PBEsol predicts that the (010) surface of Cd3Se2Te (Cc) (11.4 Å film) has an ionisation energy of 5.5 eV.
HSE06 gives the (010) surface plane of Ni3O6Tl (No. 12) (16.9 Å thin film) an ionisation energy of 6.4 eV.
PBEsol+D3 predicts that the (100) surface plane of Cd2OSe (No. 62) (9.0 Å thin film) has an ionisation energy of 4.9 eV.
HISS gives the (11-20) surface of YSiO (R-3m) (3.8 Å film) an ionisation energy of 3.8 eV.
r²SCAN predicts that the (010) surface plane of ClH2LuO2 (No. 11) (3.5 Å thin film) has an ionisation energy of 7.0 eV.
r²SCAN predicts that the (001) surface plane of Ge (No. 136) (slab thickness 10.0 Å, H-passivated) has an ionisation energy of 5.2 eV.
r2SCAN+rVV10 predicts that a nanosheet of Mo2S3Se3Ti (No. 8) (1L) (remark: doubtful) has an ionisation energy of 6.1 eV.
EV93 gives the neutral Te vacancy (V_{Te}) in a sheet of STeW (48-atom simulation cell) (remark: doubtful) an ionisation energy of 5.4 eV.
optB86b-vdW predicts that the (110) surface plane of Mg2SeTe (No. 122) (8.8 Å thin film) has an ionisation energy of 6.0 eV.
r²SCAN predicts that the (100) surface of BeAg2SnS4 (I-4) (5.6 Å film) has an ionisation energy of 5.8 eV.
HSEsol gives the neutral Cl vacancy (V_{Cl}) in a sheet of AsClSe (36-atom simulation cell) (remark: doubtful) an ionisation energy of 4.9 eV.
HSE06 predicts that the (001) surface plane of Ag2Cl3Na (No. 139) (16.4 Å thin film) has an ionisation energy of 6.6 eV.
PBEsol gives the (001) surface of TmVO4 (I41/a) (5.5 Å film) an ionisation energy of 7.0 eV.
HISS gives the (100) surface plane of As3GaIn4P2 (No. 5) (9.3 Å thin film) an ionisation energy of 5.0 eV.
HSE06 predicts that the (11-20) surface plane of Bi2Li4Sr (No. 166) (9.5 Å thin film) has an ionisation energy of 4.0 eV.
PBEsol predicts that the (10-11) surface of SnBr2 (P63/m) (8.1 Å film) has an ionisation energy of 6.0 eV.
HSE06 gives the (010) surface plane of BaCs2I4 (No. 12) (7.6 Å thin film) an ionisation energy of 6.0 eV.
PBEsol predicts that the (11-20) surface plane of O7PV3 (No. 160) (4.0 Å thin film) has an ionisation energy of 3.8 eV.
HSE06 gives the (010) surface plane of CaO2 (No. 33) (7.2 Å thin film) an ionisation energy of 5.2 eV.
r2SCAN+D4 gives a nanosheet of Cl3LiZn (No. 12) (1L) an ionisation energy of 8.3 eV.
HSE06 predicts that the (11-20) surface plane of CdK2P2Rb2 (No. 166) (8.7 Å thin film) has an ionisation energy of 3.0 eV.
PBEsol gives the (010) surface of Mg2SiO4 (Fddd) (9.3 Å film) an ionisation energy of 7.4 eV.
LDA gives the (100) surface of MgHg2Se3 (Imm2) (10.8 Å film) an ionisation energy of 5.6 eV.
PBEsol gives the (001) surface plane of GeO4Ti (No. 14) (4.9 Å thin film) an ionisation energy of 7.1 eV.
r²SCAN gives the (100) surface plane of Cl2H2MnO (No. 62) (13.3 Å thin film) an ionisation energy of 5.9 eV.
HISS gives the (100) surface of Rb2PdH4 (P42/mnm) (5.8 Å film) an ionisation energy of 5.6 eV.
r2SCAN+D4 predicts that the (010) surface of Sr2LuBiO6 (P21/c) (8.9 Å film) has an ionisation energy of 5.8 eV.
LDA gives the (11-20) surface plane of Cd3HgS2Se2 (No. 160) (6.3 Å thin film) an ionisation energy of 5.8 eV.
HSEsol predicts that the (010) surface plane of Cu2S5Sr2U (No. 12) (3.9 Å thin film) has an ionisation energy of 5.0 eV.
r2SCAN+D3(BJ) predicts that a sheet of In7GaSe8 (Cm) (2 layers) (remark: doubtful) has an ionisation energy of 5.8 eV.
HSE12s predicts that the (11-20) surface of KScSe2 (R3m) (9.8 Å film) has an ionisation energy of 4.9 eV.
r²SCAN predicts that a nanosheet of GeSe2Sn (No. 14) (1L) has an ionisation energy of 4.8 eV.